First-principles data

formula  symmetry  method  result
AgCuIn₂  Amm2  r2SCAN  imaginary part of the interband dielectric function at 0.5 eV 89; imaginary part of the interband dielectric function at 0.75 eV 86; imaginary part of the interband dielectric function at 1 eV 41; imaginary part of the interband dielectric function at 1.25 eV 24; imaginary part of the interband dielectric function at 1.5 eV 19; imaginary part of the interband dielectric function at 2 eV 19
CMo₃Zn₃  Fd-3m  r2SCAN  imaginary part of the interband dielectric function at 0.5 eV 53; imaginary part of the interband dielectric function at 0.75 eV 51; imaginary part of the interband dielectric function at 1 eV 58; imaginary part of the interband dielectric function at 1.25 eV 55; imaginary part of the interband dielectric function at 1.5 eV 35; imaginary part of the interband dielectric function at 2 eV 23
AuBi₂Se  R-3m  r2SCAN+rVV10  imaginary part of the interband dielectric function at 0.5 eV 88; imaginary part of the interband dielectric function at 0.75 eV 62; imaginary part of the interband dielectric function at 1 eV 24; imaginary part of the interband dielectric function at 1.25 eV 13; imaginary part of the interband dielectric function at 1.5 eV 22; imaginary part of the interband dielectric function at 2 eV 30
Y2CO  C2/c  r2SCAN  imaginary part of the interband dielectric function at 3 eV 5.2; imaginary part of the interband dielectric function at 5 eV 5.0
AgCaCuSn₂  I-4m2  r2SCAN  imaginary part of the interband dielectric function at 3 eV 11; imaginary part of the interband dielectric function at 5 eV 5.7
Al₅SrZn₂  Immm  r2SCAN  imaginary part of the interband dielectric function at 3 eV 19; imaginary part of the interband dielectric function at 5 eV 3.0
Mo₁₃P₉Sc  P-6m2  r2SCAN  imaginary part of the interband dielectric function at 3 eV 17; imaginary part of the interband dielectric function at 5 eV 12
SrCaB12  Fm-3m  r2SCAN  imaginary part of the interband dielectric function at 3 eV 6.6; imaginary part of the interband dielectric function at 5 eV 7.8
LaPtIn6  P4/mmm  r2SCAN  imaginary part of the interband dielectric function at 0.5 eV 67; imaginary part of the interband dielectric function at 0.75 eV 47; imaginary part of the interband dielectric function at 1 eV 36; imaginary part of the interband dielectric function at 1.25 eV 33; imaginary part of the interband dielectric function at 1.5 eV 27; imaginary part of the interband dielectric function at 2 eV 28
Nb4ZnGe  P4/mcc  r2SCAN  imaginary part of the interband dielectric function at 3 eV 16; imaginary part of the interband dielectric function at 5 eV 10
Al₇CaNi₅  Imm2  r2SCAN  imaginary part of the interband dielectric function at 0.5 eV 112; imaginary part of the interband dielectric function at 0.75 eV 63; imaginary part of the interband dielectric function at 1 eV 41; imaginary part of the interband dielectric function at 1.25 eV 33; imaginary part of the interband dielectric function at 1.5 eV 23; imaginary part of the interband dielectric function at 2 eV 14
Ir₂NiPt  I-4m2  r2SCAN  imaginary part of the interband dielectric function at 3 eV 16; imaginary part of the interband dielectric function at 5 eV 6.6